[DFT-r2SCAN] Ce1 Rh1 Sn2 [No. 63]: mean Bader charge (Ce) = 1.48 e, mean Bader charge (Rh) = -1.14 e, mean Bader charge (Sn) = -0.17 e
[DFT-r2SCAN] TaN [P-62m]: mean Bader charge (Ta) = 1.73 e, mean Bader charge (N) = -1.73 e
[DFT-r2SCAN] Ag2 As1 S4 Tl1 [No. 23]: mean Bader charge (Tl) = 0.67 e, mean Bader charge (Ag) = 0.45 e, mean Bader charge (As) = 1.18 e, mean Bader charge (S) = -0.68 e
[DFT-r2SCAN] Au1 Ba2 Pt3 Sn4 [No. 115]: mean Bader charge (Ba) = 1.31 e, mean Bader charge (Pt) = -1.24 e, mean Bader charge (Au) = -0.83 e, mean Bader charge (Sn) = 0.48 e
[DFT-r2SCAN] Au1 La1 Pt1 Sn2 [No. 129]: mean Bader charge (La) = 1.62 e, mean Bader charge (Pt) = -1.51 e, mean Bader charge (Au) = -0.92 e, mean Bader charge (Sn) = 0.40 e
[DFT-r2SCAN] Ir1 La1 Ta1 [No. 129]: mean Bader charge (La) = 1.25 e, mean Bader charge (Ta) = 1.21 e, mean Bader charge (Ir) = -2.46 e
[DFT-r2SCAN] Ag1 As1 Mo1 O6 [No. 163]: mean Bader charge (Ag) = 0.86 e, mean Bader charge (Mo) = 2.82 e, mean Bader charge (As) = 2.86 e, mean Bader charge (O) = -1.09 e
[DFT-r2SCAN] Au5 Cu1 Pd1 [No. 65]: mean Bader charge (Pd) = 0.07 e, mean Bader charge (Cu) = 0.44 e, mean Bader charge (Au) = -0.10 e
[r2SCAN+rVV10] Sr5Ge2Sb2 [Cmce]: mean Bader charge (Sr) = 1.36 e, mean Bader charge (Ge) = -1.41 e, mean Bader charge (Sb) = -2.00 e
[r2SCAN+U] K1 O8 S2 V1 [No. 12]: mean Bader charge (K) = 0.91 e, mean Bader charge (V) = 2.08 e, mean Bader charge (S) = 4.10 e, mean Bader charge (O) = -1.40 e
[r2SCAN+rVV10] Fr4Pb3Cl10 [I4/mmm]: mean Bader charge (Fr) = 0.90 e, mean Bader charge (Pb) = 1.31 e, mean Bader charge (Cl) = -0.75 e
[DFT-r2SCAN] Sc5ZrZn3 [P63/mcm]: mean Bader charge (Sc) = 1.26 e, mean Bader charge (Zr) = 0.43 e, mean Bader charge (Zn) = -2.24 e
[DFT-r2SCAN] N6 Nb4 Y1 [No. 63]: mean Bader charge (Y) = 2.05 e, mean Bader charge (Nb) = 2.04 e, mean Bader charge (N) = -1.70 e
[DFT-r2SCAN] Ga3 Sn1 Y2 [No. 25]: mean Bader charge (Y) = 1.59 e, mean Bader charge (Ga) = -0.74 e, mean Bader charge (Sn) = -0.97 e
[DFT-r2SCAN] Ag1 Mn1 Pd2 [No. 139]: mean Bader charge (Mn) = 0.93 e, mean Bader charge (Pd) = -0.44 e, mean Bader charge (Ag) = -0.05 e
[DFT-r2SCAN] Mg1 Rh1 Sc1 [No. 62]: mean Bader charge (Sc) = 1.52 e, mean Bader charge (Mg) = 1.45 e, mean Bader charge (Rh) = -2.97 e
[DFT-r2SCAN] Ag1 Fe2 Hf3 [No. 123]: mean Bader charge (Hf) = 1.26 e, mean Bader charge (Fe) = -1.34 e, mean Bader charge (Ag) = -1.08 e
[r2SCAN+rVV10] MgPuBr6 [P-31m]: mean Bader charge (Mg) = 1.71 e, mean Bader charge (Pu) = 2.05 e, mean Bader charge (Br) = -0.63 e
[r2SCAN+rVV10] Li2MgGeBr6 [R3]: mean Bader charge (Li) = 0.91 e, mean Bader charge (Mg) = 1.71 e, mean Bader charge (Ge) = 1.03 e, mean Bader charge (Br) = -0.76 e
[DFT-r2SCAN] Ba1 Cu3 Ge2 [No. 12]: mean Bader charge (Ba) = 1.22 e, mean Bader charge (Cu) = -0.08 e, mean Bader charge (Ge) = -0.49 e
[DFT-r2SCAN] Rh1 Ru2 V3 [No. 123]: mean Bader charge (V) = 1.12 e, mean Bader charge (Ru) = -1.11 e, mean Bader charge (Rh) = -1.14 e
[r2SCAN+rVV10] Ba1 O3 Sn2 [No. 12]: mean Bader charge (Ba) = 1.60 e, mean Bader charge (Sn) = 1.22 e, mean Bader charge (O) = -1.35 e
[DFT-r2SCAN] La1 Mg14 Ni1 [No. 38]: mean Bader charge (La) = 0.55 e, mean Bader charge (Ni) = -3.62 e
[DFT-r2SCAN] Fe1 Ga3 Mg2 [No. 63]: mean Bader charge (Mg) = 1.57 e, mean Bader charge (Fe) = -0.45 e, mean Bader charge (Ga) = -0.90 e
[DFT-r2SCAN] Gd2US5 [Pnma]: mean Bader charge (Gd) = 1.95 e, mean Bader charge (U) = 2.13 e, mean Bader charge (S) = -1.20 e
[DFT-r2SCAN] Cr1 N3 Th2 [No. 71]: mean Bader charge (Cr) = 0.89 e, mean Bader charge (Th) = 2.23 e, mean Bader charge (N) = -1.78 e
[DFT-r2SCAN] Al3 Nb1 Zn3 [No. 166]: mean Bader charge (Nb) = 0.18 e, mean Bader charge (Zn) = -0.31 e, mean Bader charge (Al) = 0.25 e
[DFT-r2SCAN] Al6 Fe1 Ni5 [No. 65]: mean Bader charge (Fe) = -2.03 e, mean Bader charge (Ni) = -1.83 e, mean Bader charge (Al) = 1.86 e
[r2SCAN+rVV10] Ba1 Ce1 Li1 Te3 [No. 63]: mean Bader charge (Li) = 0.87 e, mean Bader charge (Ba) = 1.44 e, mean Bader charge (Ce) = 1.69 e, mean Bader charge (Te) = -1.33 e
[DFT-r2SCAN] Nb5 Ru6 Sn1 [No. 71]: mean Bader charge (Nb) = 1.15 e, mean Bader charge (Ru) = -1.03 e, mean Bader charge (Sn) = 0.41 e
[r2SCAN+rVV10] Br4 Cs1 K2 Li1 [No. 63]: mean Bader charge (Cs) = 0.85 e, mean Bader charge (K) = 0.83 e, mean Bader charge (Li) = 0.90 e, mean Bader charge (Br) = -0.85 e
[DFT-r2SCAN] Al1 Au3 Sr2 Zn4 [No. 115]: mean Bader charge (Sr) = 1.43 e, mean Bader charge (Au) = -1.17 e, mean Bader charge (Zn) = -0.01 e, mean Bader charge (Al) = 0.69 e